| formula | space group | system | method | remark | result | measured |
|---|---|---|---|---|---|---|
| Cd5Ag | #187 | - | DFT-r2SCAN | doubtful: two programs disagree under PBEsol | unit-cell edge length c 14.41 Å | - |
| La2NiP2 | #139 | (100) in-plane biaxial strain of -1.5% | DFT-r2SCAN | - | unit-cell edge length c 13.75 Å; calculated density 5.439 g/cm³; avg. NN distance rNN 2.397 Å; min. La–1NN distance 2.824 Å; d_max from La to its first coordination shell 2.980 Å; strain along the (100) plane normal 0.841 % | - |
| Rh3Sn | I4/mmm | -1% biaxial strain in the (100) plane | DFT-r2SCAN | - | unit-cell edge length c 7.517 Å; calculated density 11.85 g/cm³; avg. NN distance rNN 2.724 Å; min. Sn–1NN distance 2.723 Å; d_max from Sn to its first coordination shell 2.823 Å; strain along the (100) plane normal 1.133 % | - |
| Cu2GaBS4 | #82 | +4.5% [100] uniaxial strain | DFT-HSE06 | - | unit-cell edge length c 9.637 Å; calculated density 4.166 g/cm³; avg. NN distance rNN 2.087 Å; min. Ga–1NN distance 2.290 Å; d_max from Ga to its first coordination shell 2.298 Å; mean strain normal to the load axis -1.454 % | - |
| RhCu2Ga | P4/mmm | - | DFT-r2SCAN | doubtful | unit-cell edge length c 3.910 Å | - |
| Hf2GaC | #166 | -0.75% [11-20] uniaxial strain | DFT-r2SCAN | - | unit-cell edge length c 20.81 Å; calculated density 11.35 g/cm³; avg. NN distance rNN 2.424 Å; min. Hf–1NN distance 2.262 Å; d_max from Hf to its first coordination shell 2.272 Å; mean strain normal to the load axis 0.168 % | - |
| CaCrMnP2 | #119 | (100) in-plane biaxial strain of -1.5% | DFT-PBEsol | - | unit-cell edge length c 9.910 Å; calculated density 4.813 g/cm³; avg. NN distance rNN 2.402 Å; min. Ca–1NN distance 2.971 Å; d_max from Ca to its first coordination shell 3.158 Å; strain along the (100) plane normal 1.045 % | - |
| FeIr3 | #123 | (001) in-plane biaxial strain of +1.5% | DFT-PBEsol | - | unit-cell edge length c 3.819 Å; calculated density 19.32 g/cm³; avg. NN distance rNN 2.666 Å; min. Ir–1NN distance 2.666 Å; d_max from Ir to its first coordination shell 2.703 Å; strain along the (001) plane normal -1.268 % | unstrained FeIr3 (chengdeite, Pm-3m): density = 19.3 g/cm³ (X-ray density) |
| LiSeO3F | #12 | - | r2SCAN+D3(BJ) | doubtful: two programs disagree under rVV10 | unit-cell edge length c 4.720 Å | - |
| Pb3Sn2SeTe4 | I4mm | +1.2% uniaxial strain along [100] | DFT-r2SCAN | - | unit-cell edge length c 32.27 Å; calculated density 7.220 g/cm³; avg. NN distance rNN 3.047 Å; min. Sn–1NN distance 2.830 Å; d_max from Sn to its first coordination shell 3.427 Å; mean strain normal to the load axis -0.349 % | - |
| VInBiF6 | #143 | - | DFT-r2SCAN | doubtful: two programs disagree under PBEsol | unit-cell edge length c 4.850 Å | - |
| RbCdCl3 | #194 | (10-10) in-plane biaxial strain of +1.5% | DFT-HSE06 | - | unit-cell edge length c 6.660 Å; calculated density 3.272 g/cm³; avg. NN distance rNN 2.840 Å; min. Cl–1NN distance 2.638 Å; d_max from Cl to its first coordination shell 2.648 Å; strain along the (10-10) plane normal -0.905 % | - |
| tau-MnAl | P4/mmm | +1% uniaxial strain along [100] | DFT-r2SCAN | - | unit-cell edge length c 3.621 Å; calculated density 5.042 g/cm³; avg. NN distance rNN 2.647 Å; min. Mn–1NN distance 2.647 Å; d_max from Mn to its first coordination shell 2.742 Å; mean strain normal to the load axis -0.371 % | unstrained MnAl (τ (L1_0), P4/mmm): density = 5.2 g/cm³; unstrained MnAl (τ, tetragonally distorted CsCl type, P4/mmm): a = 2.77, c = 3.54 Å |
| Ta4Au | #87 | (110) in-plane biaxial strain of +1% | DFT-r2SCAN | - | unit-cell edge length c 3.526 Å; calculated density 16.98 g/cm³; avg. NN distance rNN 2.836 Å; min. Au–1NN distance 2.895 Å; d_max from Au to its first coordination shell 3.526 Å; strain along the (110) plane normal -1.116 % | - |
| Ga3NAs2 | P3m1 | +2.4% biaxial strain in the (10-10) plane | DFT-r2SCAN | - | unit-cell edge length c 9.449 Å; calculated density 5.332 g/cm³; avg. NN distance rNN 2.201 Å; min. Ga–1NN distance 1.959 Å; d_max from Ga to its first coordination shell 2.494 Å; strain along the (10-10) plane normal -1.775 % | - |
| Cu2InGaSe4 | #82 | -1% [110] uniaxial strain | DFT-r2SCAN | - | unit-cell edge length c 11.47 Å; calculated density 5.644 g/cm³; avg. NN distance rNN 2.437 Å; min. Ga–1NN distance 2.436 Å; d_max from Ga to its first coordination shell 2.440 Å; mean strain normal to the load axis 0.305 % | - |